First-principles data

Q: What does r2SCAN give for MgRh5 in R32 (at 6 GPa)?
A: The density of states within about 0.2 eV of the Fermi energy is 1.329 states/eV per atom.

Task: estimate the MACE-MPA-0+D3(BJ) (machine-learned potential) result for In$_{5}$GaP$_{4}$Sb$_{2}$ in C222, #21.
Answer: volume per atom 27.6 Å3/atom

Q: What does HSE06 give for Pb$_{3}$SSe$_{2}$ in P$\bar{3}$m1, #164?
A: The calculated electronic band gap is 0.79 eV.

Task: estimate the r2SCAN+rVV10 result for ZrNb$_{2}$Pd$_{3}$Zn$_{6}$ in Imm2, #44.
Answer: density of states within about 0.4 eV of the Fermi energy 0.350 states/eV per atom

Task: estimate the PBEsol result for ZrS in I4$_{1}$md, #109 (remark: without LO-TO splitting).
Answer: highest phonon wavenumber at q = 0 (without LO–TO splitting) 342 cm⁻¹

Q: What does r2SCAN give for Hf$_{4}$ZnAlN$_{2}$ in P$\bar{6}$m2, #187?
A: The volume per atom is 15.6 Å3/atom.

Q: What does PBEsol give for perovskite LaInO$_{3}$ (uniaxial [100] strain of -1.5%)?
A: The strain energy is 1.472 meV/atom and the stress along the uniaxial loading direction (positive for tension) is -2.225 GPa.

Q: What does LAK give for MgCd5S4Se2 in Cm (remark: doubtful: it includes the strain energy of another functional's geometry)?
A: The E$_{f}$ is -1.01 eV per atom.